## vacant N site near the boundary between Al<sub>2</sub>O<sub>3</sub> and GaN(0001), 6.2 Å into the GaN from interface 2, the N face, (000-1), of GaN against Al2O3, total charge +1, reaction: the N vacancy + H2 → 2 H on its cations
HISS results
remark: one path at one site in one model; not checked against measurements
E<sub>TS</sub> − E<sub>IS</sub>: 0.17 eV
back-reaction barrier, E<sub>b</sub>,rev: 2.30 eV
ΔE = E<sub>final</sub> − E<sub>initial</sub>: -2.13 eV

## clean Ru(0001) surface versus an a-SiO<sub>2</sub> surface with 4.1 OH groups per nm², initial uptake of (1,3-cyclohexadiene)(p-cymene)ruthenium after the inhibitor acetic acid (100 Pa; a full layer wherever it stays), precursor at 10 Pa
transition-state theory on r²SCAN+rVV10 (no better than guessing on published processes) results
remark: this method missed its lab check on sticking probabilities; first steps on ideal surfaces, not a film's selectivity; one patch of a glass that a learned potential made; the limits are for a further step that takes 1 s or no time; the slab has a lower form; this approach missed its lab check on selectivity; uptake on Ru(0001) is rough; uptake on SiO2 may be too low
lower estimate of log10 of the relative uptake rate, Ru(0001) vs. SiO<sub>2</sub>, at T = 150 °C: -19.0
lower estimate of log10 of the relative uptake rate, Ru(0001) vs. SiO<sub>2</sub>, at T = 250 °C: -14.9
upper estimate of log10 of the uptake rate on Ru(0001) relative to SiO<sub>2</sub> at 150 °C: -6.1
upper estimate of log10 of the uptake rate on Ru(0001) relative to SiO<sub>2</sub> at 250 °C: -1.8

## unfunctionalized Cu<sub>2</sub>O(111), ordered monolayer of the carboxylic acid C13H23F3O2 (R-COOH → RCOO* + H*, R = 12,12,12-trifluorododecyl, H* on a surface anion), 2.15 molecules per nm², 2 per cell
rev-vdW-DF2 results
remark: this kind of calculation missed its lab check; such tilts were far too large; a non-stoichiometric surface may be more stable; protons moved, so the layer isn't quite the equation's product; includes a rearrangement of the surface
average tilt of the tails away from the perpendicular to the surface: 67.5 deg

## reaction 4 TiAl(s) + AlCl3(g) → 5/2 TiAl2(s) + 3/2 TiCl2(s)
optB88-vdW//rev-vdW-DF2 results
remark: this method missed its lab check, putting depositions too far uphill
reaction energy (electronic): -2.23 eV
thermodynamic driving force as ΔG of reaction at 200 °C, each gas at 1 bar: -1.05 eV
thermodynamic driving force as ΔG of reaction at 300 °C, each gas at 1 bar: -0.82 eV
thermodynamic driving force as ΔG of reaction at 400 °C, each gas at 1 bar: -0.59 eV

## P–Fe pair (neutral atoms, isolated), lowest electronic state found, head-on collision, by centre-of-mass energy
scalar-relativistic LDA results
remark: not checked against measurements
r<sub>min</sub> at 1 eV: 1.484 Å
r<sub>min</sub> at 3 eV: 1.427 Å
r<sub>min</sub> at 10 eV: 1.297 Å
r<sub>min</sub> at 30 eV: 1.106 Å
r<sub>min</sub> at 100 eV: 0.877 Å
r<sub>min</sub> at 300 eV: 0.678 Å

## gas-phase dissociation GeCl4(NH3)⁺ (in loosely held pieces) → GeCl4 + NH3⁺
ωB97M-V//ωB97X-D3(BJ) results
remark: not checked against measurements; DFT may falsely share the charge between the ion's pieces
ΔE<sub>diss</sub>(0 K): 0.72 eV

## O vacancy filled by one H in amorphous In-Ga-Zn oxide, In:Ga:Zn atomic ratio 1:4:1, charge 0, with H bonded to Ga at 1.66 Å, Ga at 1.84 Å, and 2.69 Å from the nearest O
DFT (r2SCAN) results
remark: a learned potential made the glass
Bader charge of the hydrogen atom: -0.46 e

## LuZnSn<sub>2</sub> [P4/nmm]
DFT (r2SCAN) results
lattice parameter a: 4.285 Å
lattice parameter c: 9.696 Å

## RhH(PF<sub>3</sub>)<sub>4</sub> adsorbate on Rh(111)
r²SCAN+rVV10//rev-vdW-DF2 results
remark: the same calculation in rev-vdW-DF2 missed its lab check; an adsorbed state has a lower form, perhaps behind a barrier; the slab's lower magnetic state isn't used
adsorption energy (negative values indicate binding): -2.22 eV
formation energy referenced to solid Rh and gas-phase HF, PH<sub>3</sub> and H<sub>2</sub>: -10.58 eV

## ferroelectric LiTaO<sub>3</sub> [R3c], Gd-on-Li substitution
DFT (r2SCAN) results
QTAIM charge of the Gd atom with the defect in the +2 charge state: 2.18 e

## α-cristobalite SiO<sub>2</sub>(101) slab terminated by 2.4 Me3SiO and 2.4 OH groups per nm² of surface, F atom (in F3Si; bonded to Si; one of 3 alike) of reacted SiF4 (split into CH3F3Si (with CH3 from the slab, with no bond to the surface) and F (on Si)), coverage 0.61 per nm²
r²SCAN+rVV10 results
remark: one of several forms of this termination; other products may be lower
F–Si bond length: 1.58 Å
vertical distance above the highest heavy atom of the adsorbate-free surface: 1.6 Å

## surface reaction SiHI<sub>2</sub>_ads → SiI<sub>2</sub>_ads + H_ads on CoSi(100), Co/Si termination
harmonic transition-state theory on RPBE//rev-vdW-DF2 results
log10(k<sub>1</sub>/s⁻¹), forward step, T = 200 °C: 12.9
log10(k<sub>1</sub>/s⁻¹), forward step, T = 300 °C: 12.9
log10(k<sub>1</sub>/s⁻¹), forward step, T = 400 °C: 13.0
log10 of the reverse rate constant in s⁻¹ at 300 °C, per site at unit coverages: 12.5

## rutile-phase TiO<sub>2</sub> containing 2 Al and 1 Mo in place of Ti atoms per 8 formula units, lowest arrangement found, stress-free, space group Imm2, the ideal rutile cell's axes a ≤ b
PBEsol on r²SCAN+rVV10 geometries results
remark: not checked against measurements
site-averaged aa component of the Mo Born effective charge tensor: 7.27 e
average Z*<sub>bb</sub>(Mo): 7.27 e
mean cc component of the Born effective charge tensor of Mo: 6.38 e
site-averaged aa component of the O Born effective charge tensor: -2.52 e
average Z*<sub>bb</sub>(O): -2.52 e
mean cc component of the Born effective charge tensor of O: -2.96 e

## low-density amorphous InGaZnO<sub>4</sub> (4.75 g/cm³), O atom (bonded to 1 In and 2 Ga at 1.83 to 2.19 Å), defect-free, quenched sample 8
DFT (r2SCAN) results
remark: such values missed their lab check; a learned potential made the glass
¹⁷O C_Q: 5.28 MHz
η (EFG): 0.41

## reaction SiH(SiH<sub>3</sub>)(OH)-SiH<sub>3</sub> + HF (Si-Si cleavage, aqueous, Si cluster model), 3 further explicit waters, etchant at 1 mol/L, an alternative to the lowest path found, associative path
r²SCAN-D4/SMD//B3LYP-D4 results
remark: this method missed its lab check
Gibbs energy of activation at 25 °C taken as the largest increase from the reactants or any preceding minimum: 86.5 kJ/mol

## Sc<sub>5</sub>Pd<sub>4</sub>Si<sub>6</sub> [Immm], r2SCAN structure, axes a < b < c
r²SCAN + SOC results
Sharvin conductance per unit area through the (111) plane: 0.249 ×10¹⁵ S/m²